Calculated properties

According to r2SCAN+rVV10, monoclinic hafnium dichloride (P2<sub>1</sub>/m, No. 11) has an electron mass (along b) of 0.22 m_e, an electron mass (at 3° from the normal to the bc plane) of 3.8 m_e and an electron mass (at 3° from c) of 28 m_e.